Computed values

Compound	Space group	System	Functional	Remark	Substitution energy [eV]
AlZn4Ca2Ge3	P-4m2	cadmium-for-zinc substitution (CdZn) (site 3 of 3), site fraction 1/16	DFT (LDA)	doubtful: it includes the strain energy of another functional's geometry	0.53
inverse Heusler Fe2CoSi	F-43m	Ni substituting for Co, 1 in 8	MS0	doubtful: it includes the strain energy of another functional's geometry	0.09
WCaO4	C2/c	vanadium-for-tungsten substitution, site fraction 1/4	hybrid DFT (HSE06)	doubtful: it includes the strain energy of another functional's geometry	2.00
Al12Mn	Im-3	tin-for-aluminum substitution (SnAl), site fraction 1/24	PET-OMat-S (machine-learned potential)	-	0.84
Al3NiPtRu	P4mm	lead-for-platinum substitution (PbPt), site fraction 1/4	DFT-PBEsol	-	4.43
HgCdMg2Se4	P3m1	aluminum-for-cadmium substitution (AlCd), site fraction 1/4	hybrid DFT (HSE06)	doubtful: it includes the strain energy of another functional's geometry	0.42
D022 NbPd3	I4/mmm	Ge substituting for Nb, 1 in 9	DFT (r2SCAN)	-	0.62
VBa2S4	P2_1/m	indium-for-vanadium substitution (In_V), site fraction 1/4	SevenNet-0 (machine-learned potential)	-	1.08
Ni3Co5	Cmmm	rhodium-for-cobalt substitution (RhCo) (site 1 of 3), site fraction 1/20	DFT (r2SCAN)	-	0.04
ZnNa2Ge2Se6	Fmmm	arsenic-for-selenium substitution (AsSe) (2-fold site), site fraction 1/24	PBEsol+D3	doubtful: it includes the strain energy of another functional's geometry	1.67
Zr5Te6	P-3m1	sodium-for-zirconium substitution (NaZr) (site 1 of 4), site fraction 1/15	DFT-PBEsol	-	1.71
Sr4PSe2	P2_1/m	antimony-for-phosphorus substitution (SbP), site fraction 1/4	SOGGA	doubtful: it includes the strain energy of another functional's geometry	-0.09
CuNiLa2Ge4	C2	lead-for-germanium substitution (PbGe) (site 2 of 4), site fraction 1/16	DFT-PBEsol	-	1.11
HgCu2GeS2Se2	Fmm2	zinc-for-mercury substitution (ZnHg), site fraction 1/4	DFT-PBEsol	-	-0.92
Zn7PtSr2	C222	nickel-for-zinc substitution (NiZn) (site 4 of 5), site fraction 1/21	vdW-DF2	doubtful: it includes the strain energy of another functional's geometry	0.02
GaTi2C MAX phase	-	scandium-for-titanium substitution (ScTi), site fraction 1/16	r2SCAN+SOC	-	0.55
Al9CaSr2	R-3m	barium-for-strontium substitution (BaSr), site fraction 1/8	PET-MAD-S 1.6 (machine-learned potential)	-	0.26
pyrite-type PtP2	Pa-3	cobalt-for-platinum substitution (CoPt), site fraction 1/8	SCAN	doubtful: it includes the strain energy of another functional's geometry	1.68
Sc10Ge3Te3	P-62m	zirconium-for-scandium substitution (ZrSc) (next to 3 Ge, 10 Sc and 2 Te), site fraction 1/20	DFT-PBEsol	-	0.16
AgZr2Se4	I4_1/amd	titanium-for-zirconium substitution (TiZr), site fraction 1/8	hybrid DFT (HSE06)	-	0.20
OsLaRb2O6	Fm-3m	zirconium-for-lanthanum substitution (ZrLa), site fraction 1/4	DFT-PBEsol	-	0.16
Ti5ZrC6	P4/mmm	boron-for-carbon substitution (BC) (site 3 of 4), site fraction 1/24	DFT-PBEsol	-	1.43
SeS	P212121	N substituting for S (site 2 of 2), 1 in 16	vdW-DF-C09	doubtful: it includes the strain energy of another functional's geometry	2.37
Pd4HfSc3	R-3m	zirconium-for-hafnium substitution (ZrHf), site fraction 1/4	rev-vdW-DF2	doubtful: it includes the strain energy of another functional's geometry	0.22
Al8Cu2IrRu	C222	lead-for-aluminum substitution (PbAl) (next to 11 Al, 2 Cu, 1 Ir and 1 Ru), site fraction 1/24	hybrid DFT (HSE06)	-	1.29
AgPd4Sr	F-43m	barium-for-strontium substitution (BaSr), site fraction 1/4	hybrid DFT (HSE06)	-	0.41
cubic perovskite CdCsF3	Pm-3m	aluminum-for-cadmium substitution (AlCd), site fraction 1/7	hybrid DFT (HSE06)	doubtful: it includes the strain energy of another functional's geometry	-2.67
rock-salt InAs	Fm-3m	lithium-for-indium substitution (LiIn), site fraction 1/16	DFT-PBEsol	doubtful	-0.08
MgBa2B2O6	R-3m	chlorine-for-oxygen substitution (ClO), site fraction 1/24	DFT (r2SCAN)	-	5.03
Ru6MoNb	P4/mmm	zirconium-for-niobium substitution (ZrNb), site fraction 1/4	hybrid DFT (HSE06)	-	-0.02
YMn6Sn6	P6/mmm	Ti substituting for Mn, 1 in 18	DFT (r2SCAN)	doubtful	-0.72
CuAgZr	P-6m2	scandium-for-zirconium substitution (ScZr), site fraction 1/12	MACE-MPA-0 (machine-learned potential)	-	-0.12